First-principles data

DFT (r2SCAN) predicts that InP (space group F-43m) (uniaxial deformation normal to the (111) planes, Poisson effect suppressed) has a lowest phonon frequency at 15% tensile strain (small-supercell wavevectors, translational modes excluded, negative if imaginary) of 1.53 THz. transition-state theory on r2SCAN+rVV10 gives bis(ethylcyclopentadienyl)ruthenium adsorbed on a full inhibitor layer of butylphosphonic acid (bound by BuPO3H2 + OH* → PC4H10O3* + H2O; 3.4 per nm²) on a-SiO2 slab with 4.1 surface OH per nm² (A = 1.45 nm² per cell) (remark: not checked against measurements; one patch of a glass that a learned potential made; the slab has a lower form; with estimated vibrations) an activation energy for molecular desorption from the Arrhenius equation at 250 °C of 0.66 eV, a log10 A (s⁻¹), molecular desorption, 250 °C of 18.2, a log10 of the first-order rate constant for molecular desorption in s⁻¹ at 150 °C of 10.4, a log10 of the first-order rate constant for molecular desorption in s⁻¹ at 250 °C of 11.9 and a log10 of the first-order rate constant for molecular desorption in s⁻¹ at 350 °C of 12.9. RPBE//rev-vdW-DF2 gives the decomposition of surface-bound CH3N to surface-bound CH2N and hydrogen adatom on Co(0001) (remark: not checked against measurements) a ΔE of reaction with adsorbates at infinite separation of 0.23 eV. PBE0-D3(BJ) predicts that the gas-phase reaction MgCp2 + HF → MgCpF + CpH (remark: not checked against measurements) has an enthalpy of reaction at 298 K of -18.6 kJ mol⁻¹ and an entropy of reaction at 298 K and 1 bar of 33 J/(mol K). r2SCAN molecular dynamics gives the N knock-on in Si3N4 (β-Si3N4 type, PKA site: off 3-fold axes, CN = 3 (Si), cell: 182 atoms, 0 K, recoil angle to [11-20] ≈ 3°, to a PKA→neighbor bond vector = 60°, impact parameter b = 1.4 Å for N at 2.5 Å along the recoil direction, E_PKA = 24.8 eV, one trajectory) a PKA displacement at t = 26.78 fs of 3.28 Å, a PKA displacement at t = 39.28 fs of 3.95 Å, a PKA displacement at t = 58.03 fs of 4.62 Å, a PKA displacement at t = 86.48 fs of 5.03 Å, a PKA displacement at t = 129.68 fs of 4.68 Å and a PKA displacement at t = 197.01 fs of 4.50 Å. optB88-vdW//rev-vdW-DF2 predicts that the reaction HF* + O* → OH* + F* on Si-terminated tetragonal WSi2(112) (remark: not checked against measurements; the surface itself rearranges) has a ΔE of reaction with adsorbates at infinite separation of -1.95 eV. PBE0-D3(BJ) gives gaseous La(guan)3 (guan: N,N'-diisopropyl-2-dimethylamidoguanidinato) a permanent electric dipole moment of 0.00 D, a HOMO eigenvalue of -5.56 eV, a computed ΔE_HOMO-LUMO of 5.30 eV, a ZPE correction to the electronic energy of 2277.3 kJ mol⁻¹, a standard molar entropy at 298 K of 1110 J/(mol K) and a harmonic wavenumber of the strongest infrared band of 1553 1/cm. B2GP-PLYP-D3(BJ)//ωB97X-D3(BJ) predicts that the gas-phase dissociative electron attachment e⁻ + IrMeF → IrMe + F⁻ (remark: not checked against measurements; a ground state's spin is unsure) has a thermochemical onset at 0 K of 0.64 eV. HSE06 on r2SCAN geometries gives an In atom (bonded to 6 O at 2.10 to 2.25 Å) in amorphous In-Ga oxide (In:Ga = 2:1) (defect-free, quenched sample 2) (remark: such values missed their lab check, which had only other elements; a learned potential made the glass) an indium-115 quadrupolar coupling C_Q of 151 MHz. hybrid DFT (HSE06) predicts that substitutional Cl on the Se site in freestanding InSe monolayer (remark: a carrier spreads over the cell; such sites, shapes and spins missed their lab check) has an overall spin moment when the charge is 0 of 1 μ_B, a dNN(Cl–In), q = 0 of 2.72 Å and a net atomic charge of Cl from Bader analysis, charge state 0 of -0.67 e. r2SCAN+rVV10 gives a free-standing (111) film of 5 cation layers cut from monoclinic (P21/c) ZrO2 (with 4 H2O taken up on each face per 49 Å² cell) (remark: not checked against measurements) an average bond length in cation layer 1 from the surface (averaged over both surfaces) of 2.145 Å, an average bond length in cation layer 2 from the surface (averaged over both surfaces) of 2.140 Å and an average bond length in cation layer 3 from the surface (averaged over both surfaces) of 2.141 Å. scalar-relativistic r2SCAN gives an isolated neutral Ga–Hg atom pair (spin-polarized (unrestricted), lowest state found) a ⟨S^2⟩ at 0.35 Å separation of 3.77, a ⟨S^2⟩ at 0.4 Å separation of 0.83, a ⟨S^2⟩ at 0.45 Å separation of 0.77, a ⟨S^2⟩ at 0.5 Å separation of 0.76, a ⟨S^2⟩ at 0.6 Å separation of 0.76 and a ⟨S^2⟩ at 0.7 Å separation of 0.76. optB88-vdW//rev-vdW-DF2 predicts that CH3CH(CH3)CH3 on Mo/N-terminated β-Mo2N(001) (remark: the same calculation in rev-vdW-DF2 missed its lab check on binding energies) has a free energy of adsorption with harmonic vibrational contributions at 200 °C and 10 Pa of 0.48 eV, a free energy of adsorption with harmonic vibrational contributions at 300 °C and 10 Pa of 0.71 eV and a free energy of adsorption with harmonic vibrational contributions at 400 °C and 10 Pa of 0.93 eV. LC-ωPBE + transition-state theory with a kT/h prefactor gives a Si dangling bond (backed by three Si, a centre of the Pb family) near the interface of SiO2 on Si(110) (0.9 Å into the Si from interface 1, total charge 0, reaction: Si• + HF → Si-F + H) (remark: one path at one site in one model; the released atom ends up bonded, not free; not checked against measurements) a log10(k_forward [s⁻¹]), ZPE included, at 125 °C of 0.6, a log10(k_forward [s⁻¹]), ZPE included, at 400 °C of 5.9, a log10 of the backward rate constant in s⁻¹, including ZPE correction, at 125 °C of -2.3 and a log10 of the backward rate constant in s⁻¹, including ZPE correction, at 400 °C of 4.2. ωB97M-V/SMD//B3LYP-D4 gives Si–N bond cleavage by H2O, aided by H2PO4⁻(aq), in the Si(NHSiH3)2(OH)-NHSiH3 cluster model of silicon nitride (explicit solvation by 3 further H2O, 1 mol dm⁻³ etchant, by an associative mechanism) (remark: this method missed its lab check; in ωB97M-V/SMD it lies below a neighboring minimum, so is no barrier from that side) a free energy at 25 °C of the third activated complex (cleavage of the Si-N bond) with the separated reactants taken as zero of 35.3 kJ mol⁻¹. ωB97X-D3(BJ) predicts that gaseous TiCl2I⁻ (triplet, anion of: dichloroiodotitanium) has a Hirshfeld charge on Ti of 0.14 e, a Hirshfeld atomic charge of each Cl of -0.36 e, a Hirshfeld charge on I of -0.40 e, a Hirshfeld spin population ρ_spin(Ti) of 1.88, a Hirshfeld spin on each Cl of 0.02 and a Hirshfeld spin population ρ_spin(I) of 0.06. r2SCAN ΔSCF on HSE06+D3(BJ) geometries predicts that a Hf atom (bonded to 7 O at 2.01 to 2.28 Å and 1 H at 2.27 Å; bonded to the added H; 5.7 Å into the amorphous HfO2 from the interface) at interstitial H (charge +1; 3.7 Å into the amorphous HfO2 from the interface) in a stack of a-HfO2 on monolayer MoS2 (remark: atoms' shifts narrowly missed their lab check; one small model of the interface; the frozen core made Hf's shifts 21% too large in test molecules) has a Hf 4f XPS peak shift toward higher binding energy from the average position inside the amorphous HfO2 before the defect is introduced of 0.39 eV. RPBE//rev-vdW-DF2 predicts that the reaction Si2H6* + Br* → SiH3SiH2* + HBr* on Mo(111) (remark: not checked against measurements) has a ΔE of reaction with adsorbates at infinite separation of 0.74 eV. DFT (r2SCAN) gives a pair made of arsenic on a lattice site and the silicon self-interstitial (As_Si–Si_i) in c-Si (global-minimum configuration found for each charge state) (remark: the pair may not be bound; one charge would lose its carrier to a band) an ε(+/3+) − Ev of -0.03 eV, a linear pressure coefficient of ε(+3/+1) − E_VBM of 4 meV/GPa and a pressure coefficient of the depth of the (+3/+1) charge transition level below the conduction band edge of -22 meV/GPa. B2GP-PLYP-D3(BJ)//ωB97X-D3(BJ) gives the gas-phase dissociative electron attachment e⁻ + GaMe(SH) → Ga(SH)⁻ + CH3 (remark: not checked against measurements) a thermochemical onset at 0 K of 0.88 eV. r2SCAN+rVV10 gives a shorted ZrO2 FeCAP (Pca21 phase, (001) orientation) with RuAl(110) on both sides (8 cation planes thick, CsCl-type RuAl strained to fit the film, abrupt single-domain model, polarization counted from cubic fluorite, at the interface that the polarization points away from) (remark: not checked against measurements) a 2D density of Zr(film)···Ru(electrode) close contacts of 12.5 per nm², a closest Zr(film)···Ru(electrode) contact of 2.74 Å, an average Zr(film)–Ru(electrode) bond length of 3.32 Å, a 2D density of Zr(film)···Al(electrode) close contacts of 6.3 per nm², a closest Zr(film)···Al(electrode) contact of 2.97 Å and an average Zr(film)–Al(electrode) bond length of 3.08 Å. PBEsol (partly with r2SCAN force constants) + T-matrix and Boltzmann transport predicts that iodine substituting for carbon (I_C) in 4H-SiC (space group P63mc) (polytype 4H, site C_h, q = +3, N_def = 1E20 cm^-3, carrier scattering excluded, direction-averaged) (remark: the same calculation in r2SCAN missed its lab check on dopants that give free carriers; the defect's scattering is probably a little low; from a small supercell, whose images affect the defect strongly) has a lattice thermal conductivity at 300 K with defect scattering from force-constant changes only of 249 W/(m·K). r2SCAN+rVV10 gives zinc blende Al0.67Sc0.33N with Ge on 6.25% of the cation sites and compensating vacancies on 2.08% of the cation sites (stress-free, one quasi-random Al28Sc16Ge3N48 cell) an ECN of N of 3.7 and an average bond distance of N to its bonded neighbors of 1.944 Å. PBE0-D3(BJ) on r2SCAN+rVV10 geometries predicts that the reaction Ga-O + H2 → Ga-H + H-O of one molecule with one Ga-O bond in amorphous InGaZnO4 (at one 2.01 Å bond picked as typical, with the attacked Ga bonded to 5 O, and the leaving O to 2 Ga and 2 Zn at angles of 89°, 106° and 126° to the bond) (remark: a learned potential made the glass; reducing the cations instead may be far more favourable) has a computed Eg(Γ) at the transition state of 3.22 eV and a computed HOMO–LUMO gap of the product cell at Γ of 3.40 eV. one-shot HSE06 on r2SCAN+rVV10 orbitals and geometries gives a slab model of the monoclinic Hf0.5Zr0.5O2 (-111) surface (P21/c, free-standing, 2 cation layers) (Hf/Zr/Hf/Zr plane sequence, bare faces) (remark: this method missed its lab check; the k-mesh can miss a band edge) an ionization energy from the bulk VBM at the surface with the higher vacuum level of 7.78 eV and an ionization energy from the bulk VBM at the surface with the lower vacuum level of 7.73 eV. PBEsol ΔSCF on r2SCAN+rVV10 geometries gives a Co atom (in C5H5Co; bonded to 5 C, and to 3 Ir of the surface) of reacted CoCp(CO)2 (split into C5H5Co (on Ir) and 2 × CO (on Ir)) on bare (111)-oriented iridium surface (surface coverage 0.98 nm⁻²) (remark: not checked against measurements; other products may be lower; less sure for a transition metal in a compound) a core-level Co 2p3/2 binding-energy shift (relative to Co bonded to 7 C in gaseous CoCp(CO)2, after adding the adsorbate-free surface's work function) of -2.33 eV. HSE06 on r2SCAN+rVV10 geometries gives sphalerite-type Al0.67Sc0.33N with Gd occupying 8.33% of the cation sublattice (fully relaxed Al28Sc16Gd4N48 supercell, one special quasi-random structure) (remark: not checked against measurements) an energy relative to the wurtzite phase of 131.5 meV per formula unit. DFT-LDA gives an antiparallel bilayer of PtSe2 on ZrS2 in AbC CbA stacking (sites lettered from the bottom, anions in capitals, strained to a common lattice) (remark: not checked against measurements) a total energy minus that of the AbC AcB-stacked structure of 70.49 meV per unit cell, an interlayer spacing d (between the facing atomic planes) of 3.436 Å and a Δφ (electrostatic potential in vacuum, above minus below) of 330.7 mV. rev-vdW-DF2//r2SCAN+rVV10 predicts that the reaction O(surface) + H2S(g) → S(surface) + H2O(g) on initially bare anatase TiO2(101), after replacing 0.9 O per nm² by S (surface area of 1.16 nm² per cell) (remark: not checked against measurements) has an avg. reaction energy, zero to current coverage of 0.23 eV. TASK predicts that a single oxygen vacancy flanked by 2 N that substitute for 2 O, near the interface of amorphous Al2O3 on amorphous InGaZnO4 (distance from interface 1 into the amorphous Al2O3: 1.2 Å) (remark: one site in one model; the glass itself may hold the carrier; the defect moves or rebonds away from this site; includes a wider rearrangement of the stack; the same calculation in HSE06 missed its lab check) has a (+3/0) charge transition level above the VBM of amorphous InGaZnO4 of 0.56 eV. PBE0-D3(BJ)//ωB97X-D3(BJ) gives the gas-phase abstraction Pt(MeCp)(CH3)3 + NH2 → Pt(cyclo[C(CH2)CHCHCHCH])(CH3)3 + NH3 (remark: the same calculation in ωB97M-V missed its lab check on transition metals' reaction enthalpies) a ΔH_rxn at 298 K of -64.9 kJ mol⁻¹. r2SCAN-D4//PBE0-D3(BJ) predicts that the gas-phase reaction SiH2I2 + H2O → SiHI2(OH) + H2 has an enthalpy of reaction at 298 K of -94.8 kJ mol⁻¹.